DFT results

| formula | space group | theory | result |
|---|---|---|---|
| Ni4YP2 | R-3m | r2SCAN | ρλ figure of merit along the worst transport axis 29.6 ×10⁻¹⁶ Ω m² |
| SrAuIn | Pnma | r2SCAN | ρλ figure of merit along the worst transport axis 36.2 ×10⁻¹⁶ Ω m² |
| Y2Rh2Au | P4/mbm | r2SCAN | ρλ figure of merit along the worst transport axis 18.3 ×10⁻¹⁶ Ω m² |
| Y2RuIrGe2 | Pmc21 | r2SCAN | ρλ figure of merit along the worst transport axis 54.3 ×10⁻¹⁶ Ω m² |
| Zn3Ni4V | P4/mmm | r2SCAN | ρλ figure of merit along the worst transport axis 10.4 ×10⁻¹⁶ Ω m² |
| Bi2Sc3Se | Fddd | r2SCAN | ρλ figure of merit along the worst transport axis 28.8 ×10⁻¹⁶ Ω m² |
| Zr3TaRu4 | Pmmm | r2SCAN | ρλ figure of merit along the worst transport axis 18.0 ×10⁻¹⁶ Ω m² |
| CuYLa | I4mm | r2SCAN | ρλ figure of merit along the worst transport axis 28.8 ×10⁻¹⁶ Ω m² |
| AuCoZr2 | Amm2 | r2SCAN | ρλ figure of merit along the worst transport axis 39.4 ×10⁻¹⁶ Ω m² |
| VCu6Zn5 | Cmmm | r2SCAN | ρλ figure of merit along the worst transport axis 23.4 ×10⁻¹⁶ Ω m² |
| Ba2RhPt3Bi4 | P-4m2 | r²SCAN+rVV10 | ρλ figure of merit along the worst transport axis 67.7 ×10⁻¹⁶ Ω m² |
| Nb4ScC4 | I4/m | r2SCAN | ρλ figure of merit along the worst transport axis 34.2 ×10⁻¹⁶ Ω m² |
| Au2AgCa2 | P4/mbm | r2SCAN | ρλ figure of merit along the worst transport axis 21.5 ×10⁻¹⁶ Ω m² |
| InNb3Te3 | P21/m | r²SCAN+rVV10 | ρλ figure of merit along the worst transport axis 120 ×10⁻¹⁶ Ω m² |
| Ca2Cu3Ga4 | Fmmm | r2SCAN | ρλ figure of merit along the worst transport axis 13.3 ×10⁻¹⁶ Ω m² |
| PdNiZr4 | P4/mcc | r2SCAN | ρλ figure of merit along the worst transport axis 18.8 ×10⁻¹⁶ Ω m² |
| Fe2WSi | P4/mmm | r2SCAN | ρλ figure of merit along the worst transport axis 31.7 ×10⁻¹⁶ Ω m² |
| Ga2Rh5Ge | Pbam | r2SCAN | ρλ figure of merit along the worst transport axis 33.2 ×10⁻¹⁶ Ω m² |
| MgZn2Al6 | C2/m | r2SCAN | ρλ figure of merit along the worst transport axis 8.17 ×10⁻¹⁶ Ω m² |
| Co3Mn2Ta | Cmmm | r2SCAN | ρλ figure of merit along the worst transport axis 31.5 ×10⁻¹⁶ Ω m²; spin polarization of the current 78 % |
| Al8Cr4Gd | I4/mmm | r2SCAN | ρλ figure of merit along the worst transport axis 60.1 ×10⁻¹⁶ Ω m² |
| BaGe6 | Cmcm | r2SCAN | ρλ figure of merit along the worst transport axis 97.6 ×10⁻¹⁶ Ω m² |
| HoPdSn | P-62m | r2SCAN | ρλ figure of merit along the worst transport axis 36.0 ×10⁻¹⁶ Ω m² |
| Sn3RhCa | I4mm | r2SCAN | ρλ figure of merit along the worst transport axis 24.7 ×10⁻¹⁶ Ω m² |